Simulation summary

Calculations on ordered SnSe$_{0.5}$S$_{0.5}$ [Pmn2$_1$, No. 31] with r2SCAN+rVV10 (remark: without LO-TO splitting) yield a highest Γ-point phonon frequency of 263 1/cm.